orthorhombic NiSi (nickel monosilicide) in No. 59, substitutional Al on the Si site, 25% Al by PBEsol → unit cell dimension a 2.931 Å, b 3.290 Å, c-axis length 4.765 Å, average distance from the dopant site to its 6 nearest neighbors 2.399 Å, relative change in volume per atom 1.623 %
AlBN2 in R3m by rev-vdW-DF2 → theoretical E<sub>gap</sub> 3.29 eV
InGaP2 in Pmn21 by PBEsol → heat of formation -0.29 eV/atom
monoclinic NbW<sub>2</sub>CN<sub>2</sub> (100) in No. 5, 6.1 Å film by PBEsol → E<sub>surf</sub> 3.49 J/m2